First-principles data

When ScHfTi2O4 (space group P2/m) (cell parameters taken from ScHfTi2N4) is calculated with DFT-HSE06, the density of states within about 0.2 eV of the Fermi energy is 0.361 states/eV per atom.
When Zn8AgAu (space group P2/m) (cell parameters taken from Ni8AgAu) is calculated with DFT-r2SCAN, the density of states within about 0.2 eV of the Fermi energy is 0.244 states/eV per atom.
We ran DFT-PBEsol on Ta5V (space group Cmmm) ((010) in-plane biaxial strain of +1.5%) and found that its density of states within about 0.2 eV of the Fermi energy is 1.475 states/eV per atom, its strain energy Es is 5.985 meV atom⁻¹ and its mean in-plane normal stress in the tension-positive convention is 3.552 GPa.
We ran DFT (LDA) on Zr4AuInN2 (space group P-6m2) and found that its density of states within about 0.2 eV of the Fermi energy is 0.539 states/eV per atom.
When CoAsS (space group Pmn21) (+3.6% shear strain between [010] and [001]) is calculated with optB88-vdW, the density of states within about 0.2 eV of the Fermi energy is 0.103 states/eV per atom, the strain energy Es is 7.112 meV atom⁻¹ and the shear stress is 4.187 GPa.
We ran DFT (LDA) on V5Zn (space group Cmmm) (cell parameters taken from V5Au) and found that its density of states within about 0.2 eV of the Fermi energy is 1.128 states/eV per atom.
When Ta2NbAsP2 (space group Amm2) is calculated with DFT-PBEsol, the density of states within about 0.2 eV of the Fermi energy is 0.172 states/eV per atom, the G_Hill is 125.2 GPa, the VRH Young's modulus is 311.0 GPa, the Poisson's ratio νH in the Hill approximation is 0.241, the isotropic aggregate VP is 5.997 km s⁻¹ and the transverse wave speed cT in a polycrystalline solid is 3.501 km s⁻¹.
When TaNbCu3Al3 (space group P4mm) is calculated with rev-vdW-DF2, the density of states within about 0.2 eV of the Fermi energy is 0.523 states/eV per atom.